SSc2 [P4/nmm] by HSE06 → frequency of the lowest Γ-point optical mode (negative values denote imaginary frequencies) 121.1 cm⁻¹
AsCu3 [P6_322] by PBEsol → frequency of the lowest Γ-point optical mode (negative values denote imaginary frequencies) -61.85 cm⁻¹
Zn2SiO4 [I-42m] by AM05 → frequency of the lowest Γ-point optical mode (negative values denote imaginary frequencies) 145.5 cm⁻¹
Ag2MgSe4Si [I-42m], uniaxially strained by +1.5% along [001] by PBEsol → frequency of the lowest Γ-point optical mode (negative values denote imaginary frequencies) 35.18 cm⁻¹